Task: estimate the LAK on r2SCAN geometries result for a Ga atom (with a share of the trapped electrons; neighbours O at 1.88, 1.91 and 2.15 Å; nearest metal Zn at 2.43 Å; 2.56 Å from the defect) at interstitial H (charge -1; as a hydroxyl; nearest metals In at 2.5 Å, Ga at 2.6 Å, Ga at 2.7 Å, In at 2.8 Å and Ga at 2.9 Å) in amorphous InGaZnO4 (a-InGaZnO4) (remark: such values missed their lab check; a learned potential made the glass; metals trap two of the electrons, and in HSE06 such forms are almost never as stable as charge +1; the sign means little, as η is near 1).
Answer: quadrupole coupling C_Q of ⁷¹Ga -36.5 MHz and field-gradient asymmetry η 0.99